crystal, system, functional, remark, result
InN (P63mc) with C on 1.39% of the In sites (4.5×10²⁰ cm⁻³), "periodic array of neutral dopants, at the undoped r2SCAN lattice, site symmetry m, no spin-orbit coupling", r2SCAN, the same calculation in HSE06 missed its lab check, Drude effective mass in the c direction of the dopant-free host with the same number of electrons in rigid bands 0.314 mₑ; optical effective mass normal to c of the undoped host at the same electron density in the rigid-band approximation 0.344 mₑ
"Te-doped InN (P63mc, 6.25% of N sites substituted, 2.0×10²¹ cm⁻³)", "periodic dopants in charge state q = 0, undoped lattice parameters from r2SCAN, w/o SOC", LAK on r2SCAN geometries, the same calculation in HSE06 missed its lab check, Drude effective mass in the c direction of the dopant-free host with the same number of electrons in rigid bands 0.532 mₑ; optical effective mass normal to c of the undoped host at the same electron density in the rigid-band approximation 0.569 mₑ
InAlP2 (P-4m2) with Si on 6.25% of the In sites (6.8×10²⁰ cm⁻³), "ordered alloy, periodic array of neutral dopants, at the undoped r2SCAN lattice, no spin-orbit coupling", HSE06 on r2SCAN geometries, this method missed its lab check, Drude effective mass in the c direction of the dopant-free host with the same number of electrons in rigid bands 0.353 mₑ; optical effective mass normal to c of the undoped host at the same electron density in the rigid-band approximation 0.482 mₑ
2H-MoTe₂ (P63/mmc) with 12.5% of the Mo atoms replaced by V (1.6×10²¹ cm⁻³), "periodically doped bulk layered solid, neutral dopants, cell held at the pristine r2SCAN+rVV10 size and shape, no spin-orbit interaction", r2SCAN on r2SCAN+rVV10 geometries, the same calculation in HSE06 missed its lab check, "optical (conductivity) effective mass of holes in the c direction (undoped host, RBA, same carrier density) 2.82 mₑ; rigid-band in-plane (⊥ c) optical effective mass of the undoped host at the same hole density 1.14 mₑ"
2H-MoTe2 (P63/mmc) with I on 2.08% of the Te sites (5.4×10²⁰ cm⁻³), "bulk layered crystal, periodic array of neutral dopants, at the undoped r2SCAN+rVV10 lattice, no spin-orbit coupling", LAK on r2SCAN+rVV10 geometries, the same calculation in HSE06 missed its lab check, Drude effective mass in the c direction of the dopant-free host with the same number of electrons in rigid bands 0.589 mₑ; optical effective mass normal to c of the undoped host at the same electron density in the rigid-band approximation 0.611 mₑ
2H-MoTe₂ (P63/mmc) with a substitutional I_Te density of 2.6×10²⁰ cm⁻³ (1% of the Te sublattice), "periodically doped bulk layered solid, neutral dopants, cell held at the pristine r2SCAN+rVV10 size and shape, no spin-orbit interaction", r2SCAN on r2SCAN+rVV10 geometries, the same calculation in HSE06 missed its lab check, Drude effective mass in the c direction of the dopant-free host with the same number of electrons in rigid bands 0.551 mₑ; optical effective mass normal to c of the undoped host at the same electron density in the rigid-band approximation 0.579 mₑ
"substitutionally Br-doped w-CdS (P6_3mc), Br on 6.25% of the S sites, 1.2×10²¹ cm⁻³", "regular array of uncharged dopant atoms, r2SCAN+rVV10-optimized cell of the undoped host, spin-orbit effects omitted", HSE06 on r2SCAN geometries, this method missed its lab check, Drude effective mass in the c direction of the dopant-free host with the same number of electrons in rigid bands 0.460 mₑ; optical effective mass normal to c of the undoped host at the same electron density in the rigid-band approximation 0.493 mₑ
2H-MoTe2 (P63/mmc) with Sb on 2.08% of the Te sites (5.4×10²⁰ cm⁻³), "bulk layered crystal, periodic array of neutral dopants, at the undoped r2SCAN+rVV10 lattice, no spin-orbit coupling", HSE06 on r2SCAN+rVV10 geometries, this method missed its lab check, "optical (conductivity) effective mass of holes in the c direction (undoped host, RBA, same carrier density) 2.13 mₑ; rigid-band in-plane (⊥ c) optical effective mass of the undoped host at the same hole density 0.909 mₑ"
gallium-doped Zn₂SnO₄ (P₄₁₂₂) with Ga substituting on 3.12% of Zn sites (7.7×10²⁰ cm⁻³), "ordered array of neutral impurities, 6 nearest-neighbor O, pure host's r2SCAN lattice, local symmetry 2, spin-orbit coupling neglected", LAK on r2SCAN geometries, "the same calculation in HSE06 missed its lab check; another form is close in energy, and other methods may prefer it", Drude effective mass in the c direction of the dopant-free host with the same number of electrons in rigid bands 0.403 mₑ; optical effective mass normal to c of the undoped host at the same electron density in the rigid-band approximation 0.398 mₑ
InAlP₂ (P-4m2) with 1.56% of the P sites occupied by S (3.4×10²⁰ cm⁻³), "ordered alloy supercell, periodic charge-neutral doping, pristine r2SCAN lattice constants, SOC not included", r2SCAN, the same calculation in HSE06 missed its lab check, Drude effective mass in the c direction of the dopant-free host with the same number of electrons in rigid bands 0.318 mₑ; optical effective mass normal to c of the undoped host at the same electron density in the rigid-band approximation 0.517 mₑ
ZnO (P63mc) with Nb on 1.39% of the Zn sites (5.9×10²⁰ cm⁻³), "periodic array of neutral dopants, at the undoped r2SCAN lattice, site symmetry m, no spin-orbit coupling", TASK on r2SCAN geometries, "the same calculation in HSE06 missed its lab check; another form is close in energy, and other methods may prefer it", Drude effective mass in the c direction of the dopant-free host with the same number of electrons in rigid bands 0.447 mₑ; optical effective mass normal to c of the undoped host at the same electron density in the rigid-band approximation 0.467 mₑ
"Bi-doped ZnO (P63mc, 6.25% of Zn sites substituted, 2.6×10²¹ cm⁻³)", "periodic dopants in charge state q = 0, undoped lattice parameters from r2SCAN, w/o SOC", r2SCAN, the same calculation in HSE06 missed its lab check, Drude effective mass in the c direction of the dopant-free host with the same number of electrons in rigid bands 0.570 mₑ; optical effective mass normal to c of the undoped host at the same electron density in the rigid-band approximation 0.592 mₑ
AlN (space group P63mc) with 1.39% O occupancy of the N sites (6.7×10²⁰ O atoms per cm³), "periodic dopants in charge state q = 0, undoped lattice parameters from r2SCAN, w/o SOC", r2SCAN, the same calculation in HSE06 missed its lab check, Drude effective mass in the c direction of the dopant-free host with the same number of electrons in rigid bands 0.439 mₑ; optical effective mass normal to c of the undoped host at the same electron density in the rigid-band approximation 0.458 mₑ
"GaAlAs₂:Si (P-4m2, [Si] = 3.4×10²⁰ cm⁻³, 3.12% of Ga sites)", "ordered alloy supercell, periodic charge-neutral doping, pristine r2SCAN lattice constants, SOC not included", LAK on r2SCAN geometries, the same calculation in HSE06 missed its lab check, Drude effective mass in the c direction of the dopant-free host with the same number of electrons in rigid bands 0.362 mₑ; optical effective mass normal to c of the undoped host at the same electron density in the rigid-band approximation 0.290 mₑ
hexagonal 2H-MoSe₂ (P63/mmc) with Mo sites 4.17% occupied by V (6.7×10²⁰ dopants/cm³), "periodically doped bulk layered solid, neutral dopants, cell held at the pristine r2SCAN+rVV10 size and shape, no spin-orbit interaction", TASK on r2SCAN+rVV10 geometries, the same calculation in HSE06 missed its lab check, "optical (conductivity) effective mass of holes in the c direction (undoped host, RBA, same carrier density) 1.22 mₑ; rigid-band in-plane (⊥ c) optical effective mass of the undoped host at the same hole density 0.854 mₑ"
"Si₃Ge:Sb (P-4m2, [Sb] = 3.8×10²⁰ cm⁻³, 1.04% of Si sites)", "ordered-alloy crystal, periodically repeated neutral dopant, C2v site next to 2 Si and 2 Ge, fixed undoped r2SCAN cell, no spin–orbit coupling", HSE06 on r2SCAN geometries, "this method missed its lab check; another form is close in energy, and other methods may prefer it", Drude effective mass in the c direction of the dopant-free host with the same number of electrons in rigid bands 0.350 mₑ; optical effective mass normal to c of the undoped host at the same electron density in the rigid-band approximation 0.470 mₑ